DFT results

[DFT-PBE] tetragonal NP3Ta2Ti2 (space group I4/mmm) (remark: doubtful: it includes the strain energy of another functional's geometry): formation energy = -0.77 eV/atom